Computed values

Compound  Space group  Theory  Result
Na4SnSe4  P-421c  r2SCAN meta-GGA  formation enthalpy -1.10 eV per atom
BaBi₂O₄  C2/m  r2SCAN meta-GGA  mass density 6.83 g/cm^3